Computed values

Within r2SCAN, O_i in a-InGaZnO4 (-1 charge state, O coordinated to one Ga at 1.89 Å and two In at 2.14 and 2.24 Å) (remark: a learned potential made the glass) is found to have a Bader charge of that O of -1.04 e.

Within ωB97M-V/SMD//B3LYP-D4 with no outer waters, [Y(C6H4O2)(H2O)7]+ (solvent: water) (capped square antiprismatic, singlet, ligand bound by 2 phenolic O; ligand, in any protonation state: catecholate) is found to have a q_IAO(Y) of 1.39 e, an intrinsic atomic orbital charge on the catecholate ligand of -1.34 e, an average net charge per water ligand from IAO population analysis of 0.14 e and an IAO charge on the most positive H of 0.429 e.

Within r2SCAN, CaF2 in Fm-3m (CaF2-type, under uniaxial tensile stress along [100]) (remark: past the first instability in r2SCAN) is found to have an ε_trans along [010] at ε_axial = +57.5% of 2.2 % and an ε_trans along [010] at ε_axial = +60% of 2.9 %.

MoOF4 adsorbed on amorphous WO3 with 4.1 OH/nm² (model of the native oxide on W) (1.46 nm² periodic slab model) was studied in r2SCAN+rVV10 (remark: one patch of a glass that a learned potential made), where its shortest adsorbate–surface Mo–O distance (Mo of the adsorbate, O of the surface) equals 2.29 Å, its shortest adsorbate–surface F–H distance (F of the adsorbate, H of the surface) equals 1.70 Å and its q_Bader of the adsorbed molecule equals -0.05 e.

The reaction O-H* + HfI4 → O-HfI3* + HI on amorphous MoO3 slab with a surface OH density of 4.1 per nm², modeling the native oxide on molybdenum (cell footprint 1.46 nm², gas pressure set to 10 Pa) was studied in transition-state theory on optB88-vdW//r2SCAN+rVV10 (remark: r2SCAN+rVV10 missed its lab check on sticking probabilities; includes a rearrangement of the surface; one patch of a glass that a learned potential made), where its Ea(from adsorbed state, 250 °C) in the Arrhenius rate law equals 0.58 eV and its common logarithm of the forward reaction rate coefficient (per second, from the adsorbed state) at 250 °C equals 8.0.

the Σ31 (7-32)[11-2] symmetric tilt grain boundary in CsCl-type RuAl was studied in RPBE (remark: not checked against measurements), where its γGB equals 1.572 J m-2.

Within r2SCAN, a suspended (112)-oriented film, 0.45 nm in thickness, of NbAs in I4_1md (thickness: 4 atomic layers, surfaces: nonequivalent, top termination: Nb, temperature: 300 K, current direction: [1-10]) (remark: not checked against measurements; gapped, so only thermal carriers conduct and the value is very unsure) is found to have a ballistic Landauer conductance per width of 0.0276 G₀/nm, a G_ballistic/A of 0.0047 ×10¹⁵ S/m², a ballistic conductance per unit area relative to bulk of 0.0839 and an electrical conductivity normalized to the bulk value for the same constant relaxation time of 0.0269.

The reaction SiH2Br2(g) → SiH2Br* + Br* (dissociative adsorption) at two bonded surface atoms (bare Si and bare Si) on otherwise H-passivated Si(110) surface (computational cell spanning 1.25 nm^2) was studied in rev-vdW-DF2//r2SCAN+rVV10 (remark: not checked against measurements), where its adsorption energy prior to reaction (negative values indicate binding) equals -0.54 eV and its reaction energy relative to the separated reactants equals -2.42 eV.

The reaction HfCp(NMe2)3 → Hf(C5H5)(NMe2)2* + NMe2* (HfCp(NMe2)3 = (cyclopentadienyl)tris(dimethylamido)hafnium) at a full inhibitor layer of aniline (bound by aniline → C6H6N* + ½ H2; 1.9 per nm²) on bare (0001) face of ruthenium (1.57 nm² periodic slab model) was studied in optB88-vdW//r2SCAN+rVV10 (remark: not checked against measurements), where its ΔE_rxn (separated reactants → adsorbed products) equals -0.61 eV.

Within r2SCAN on r2SCAN+rVV10 geometries, a Cl atom (bonded to 3 Mo of the surface) of reacted SiH2Cl2 (split into ClH2Si (on O) and Cl (on Mo)) on (110) surface of molybdenum with a 2×1 superstructure of oxygen in threefold hollows at half-monolayer coverage (adsorbed at a surface density of 0.89 × 10¹⁴ per cm²) (remark: other products may be lower) is found to have a ground-state q_Bader(Cl) of -0.57 e, a q_Bader(Cl) with the core hole (hole charge included) of -0.05 e and a core-hole-induced increase in the adsorbate's Bader electron count (overestimates CT) of 0.49.

Within PBEsol ΔSCF on r2SCAN+rVV10 geometries, a C atom (bonded to 2 H, C and Ga, and to Ti of the surface; one of 2 alike) of intact adsorbed GaEt3 on clean TiN(100) (adsorbed at a surface density of 0.86 × 10¹⁴ per cm²) (remark: not checked against measurements; the hole is probably overscreened in this small cell) is found to have a core-level C 1s binding-energy shift (relative to C bonded to 2 H, C and Ga in gaseous GaEt3, after adding the adsorbate-free surface's work function) of -2.06 eV.

Within BEEF-vdW on rev-vdW-DF2 geometries, an ordered monolayer of the thiol C10H5F17S (R-SH → RS* + ½ H2, R = 1H,1H,2H,2H-perfluorodecyl) on bare Ag(111) (2.78 molecules per nm², 1 per cell) (remark: this kind of calculation missed its lab check; without the metal adatoms that real thiolates bind; such changes were mostly too negative) is found to have an overlayer-induced change in work function ΔW of 0.56 eV.

Within rev-vdW-DF2, C adatoms on the Si-terminated (011) surface of PtSi (axes b < a < c) (periodic surface cell of 1.58 square nanometres) (remark: the surface itself rearranges) is found to have a work function of the adsorbate-covered surface at 10.1 per nm² of 4.67 eV and a mean Bader charge per adsorbate at 10.1 per nm² of -1.52 e.

Within rev-vdW-DF2 with spin-orbit coupling, a 5-layer stack of MoS2 in AbA BcB CaC AcA CbC stacking (sites lettered from the bottom, anions in capitals) (remark: not checked against measurements) is found to have a valence-band maximum (VBM) at Γ vs. vacuum above the slab of -5.606 eV, a layer 1 character of the valence-band maximum (bottom layer = 1) of 2 %, a layer 2 character of the valence-band maximum (bottom layer = 1) of 15 %, a layer 3 character of the valence-band maximum (bottom layer = 1) of 35 %, a layer 4 character of the valence-band maximum (bottom layer = 1) of 36 % and a layer 5 character of the valence-band maximum (bottom layer = 1) of 12 %.

A Si atom (bonded to 3 Si at 2.37 to 2.41 Å; 0.0 Å from the defect's centre; 1.0 Å into the Si from the interface) at a Si dangling bond (backed by three Si) (charge -1; 1.0 Å into the Si from the interface) in a stack of nitrided SiO2 on Si(001) was studied in r2SCAN ΔSCF on HSE06 geometries (remark: atoms' shifts narrowly missed their lab check; one small model of the interface; the frozen core made Si's shifts 12% too large in test molecules), where its silicon 2p core-electron binding energy relative to its average inside the Si with the defect absent equals -1.37 eV.

A random distribution of interstitial nitrogen in Ta in Im-3m (12.0 defects per 100 lattice sites) was studied in PBEsol, where its closest N···N contact equals 2.78 Å, its minimum interatomic distance r_min for N-Ta pairs equals 1.92 Å and its closest Ta···Ta contact equals 2.54 Å.

Within CCSD(T)//ωB97X-D3(BJ), the dissociative attachment process e + NbOCl2 → Cl⁻ + NbOCl in the gas phase (remark: not checked against measurements; some of this molecule's thresholds have a large triples correction) is found to have a thermochemical onset at 0 K of 1.38 eV.

Within ωB97M-V//ωB97X-D3(BJ), the gas-phase dissociative electron attachment e⁻ + GaMe2(SMe) → GaMe(SMe)⁻ + CH3 (remark: not checked against measurements) is found to have a thermochemical onset at 0 K of 1.55 eV.

Within RPBE//r2SCAN+rVV10, the removal of one surface atom as WF4(g) on tungsten (110) surface, bare before adsorption, with 4.7 × 10¹⁴ F atoms/cm² adsorbed (in-plane supercell area: 0.85 nm2) (remark: not checked against measurements; an upper bound) is found to have an energy of removal at the most favourable site found, using surface ligands where any are needed of 5.29 eV.

Within ωB97M-V/SMD//B3LYP-D4, the bond-cleaving attack of water, assisted by ethylenediamine (en), on the Si–N bond of the Si3N4 cluster model Si(NH2)3-NHSiH3 in the aqueous phase (3 additional explicit H₂O, etchant at 1 mol L⁻¹, alternative pathway (associative) rather than the lowest found) (remark: this method missed its lab check; ωB97M-V's Si-N barriers are far below those from measured etch rates) is found to have a Gibbs free energy barrier at 25 °C (largest rise from the reactants or any preceding minimum) of 69.5 kJ/mol.

Within LDA, perovskite-structured PbZrO3 (space group R3c, zero stress, pseudocubic axes with a ≤ b ≤ c) (remark: this method missed its lab check) is found to have an a-axis lattice constant of 4.107 Å, a lattice constant b of 4.108 Å, a c of 4.108 Å and a unit-cell volume per formula unit (V/Z) of 69.30 Å3.

Within rev-vdW-DF2, CHCF2 on Ir(111) is found to have a shortest C–Ir bond length between adsorbate and surface of 2.08 Å, an intra-adsorbate C–H bond length of 1.10 Å, a C-C bond length of the adsorbed species of 1.49 Å and an intra-adsorbate C–F bond length of 1.38 Å.

Within r2SCAN+rVV10//rev-vdW-DF2, the reaction Ti(N(CH3)2)4(g) + 7/2 [AlH(CH3)2]2(g) → TiAl2(s) + 4 Al(N(CH3)2)(CH3)2(g) + AlH2(CH3)(g) + 5 CH4(g) (remark: this method missed its lab check, putting depositions too far uphill) is found to have a reaction energy from total electronic energies of -1.12 eV, a ΔrG at 200 °C, pi = 1 bar for every gas of -4.16 eV, a ΔrG at 300 °C, pi = 1 bar for every gas of -4.82 eV and a ΔrG at 400 °C, pi = 1 bar for every gas of -5.47 eV.

Within r2SCAN+rVV10, a surface N atom (bonded to H and 2 Si; 0.3 Å below the adsorbate-free surface's top heavy atom) beside reacted HCl (split into Cl (on Si) and H (on N)) on β-Si3N4 (0001) surface without adsorbates (adsorbed at a surface density of 0.67 × 10¹⁴ per cm²) (remark: the surface is metastable, as it has a lower form; other products may be lower) is found to have a r(N-H) of 1.01 Å, a shortest N-Si bond distance of 1.71 Å and a length of the longest nitrogen–silicon bond of 1.72 Å.

the gas-phase reaction Ca(acac)2 → Ca(acac) + acac (acac: acetylacetonato) was studied in a collision-limit estimate on PBE0-D3(BJ) (remark: not checked against measurements), where its log10(k∞,max/s⁻¹) at 200 °C equals -35.0, its log10(k∞,max/s⁻¹) at 300 °C equals -25.3 and its log10(k∞,max/s⁻¹) at 400 °C equals -18.5.

Within ωB97M-V//ωB97X-D3(BJ), the Ga(OH2) + Cl channel of gas-phase GaCl(OH2) dissociation (remark: not checked against measurements) is found to have a D_0 of 4.87 eV.

The O_i–Ge_Al center in α-Al2O3 in R-3c (charge -1, atom: Ge with 7 O at 1.86 to 2.27 Å, part of the defect) was studied in PBEsol ΔSCF on r2SCAN geometries (remark: such values missed their lab check), where its Ge 2p core-level binding energy shift relative to substitutional Ge on the Al site in charge state +1 equals -0.98 eV.

N-terminated ε-TaN(10-11) with one Ta atom 0.9 Å below the surface replaced by P (P moves off-site on relaxation) was studied in BEEF-vdW on rescaled rev-vdW-DF2 geometries (remark: the same calculation in rev-vdW-DF2 missed its lab check on pure metals; metastable, as a structure with a displaced host atom lies lower), where its substitutional incorporation energy (P source: gaseous PH3 minus 3/2 H2, Ta sink: crystalline Ta) equals 1.82 eV and its E_seg (vs. equivalent site 3.3 Å deep, negative when this site is preferred) equals -2.08 eV.

Within rev-vdW-DF2//r2SCAN+rVV10, HCOOH on a-SiO2 with 4.1 F per nm² (molecularly adsorbed at 0.69 per nm²) (remark: not checked against measurements; one small patch, and a learned potential made the glass; the surface is metastable, as it has a lower form) is found to have an Ead (negative values indicate attraction to the surface) of -0.35 eV.

the gas-phase reaction Al(C2H5)Br2 → Al(CH2)Br2 + CH3 was studied in PBE0-D3(BJ) (remark: not checked against measurements), where its ΔH_rxn at 298 K equals 344.9 kJ/mol and its ΔS at 298 K and 1 bar equals 161 J/(mol K).

HfO2:(Al,Nb) in the polar Pca2₁ phase, on 12.5% and 12.5% of cation sites respectively (zero external stress, single Hf24Al4Nb4O64 SQS cell, concerted ferroelectric switching by O migration across the cation layers via Pbcm) was studied in r2SCAN+rVV10, where its average relative displacement of anions and cations on polarization reversal equals 0.844 Å and its anion effective charge Z_eff averaged over its displacement equals -2.02 e.

[PdCl(OH)(H2O)2] dissolved in water (square-planar geometry, singlet state) was studied in ωB97M-V/SMD//B3LYP-D4 with no outer waters, where its Wiberg index for the palladium–chlorine bond equals 0.51, its bond order between palladium and coordinated OH⁻ from Wiberg analysis equals 0.56 and its Wiberg bond index between palladium and the aqua ligand equals 0.22.